First-principles data

RbCaF3 (Pm-3m)
functional: r²SCAN
isotropic shear modulus: 29.7 GPa
isotropic Young's modulus: 75.6 GPa
isotropic Poisson's ratio: 0.271
elastic constant C11: 121 GPa
elastic constant C12: 22.1 GPa
elastic constant C13: 22.1 GPa
expt.: shear modulus 27.28 GPa (perovskite, 298 K, Hill average of measured single-crystal constants, ultrasonic pulse), Poisson's ratio 0.27 (perovskite, 298 K, Hill average of measured single-crystal constants, ultrasonic pulse)

KSb5S8 (Pc)
functional: RPBE
remark: it relaxed far from the starting structure
lattice constant a: 8.798 Å
lattice constant b: 21.895 Å
lattice constant c: 14.771 Å
cell angle β: 131.79 degrees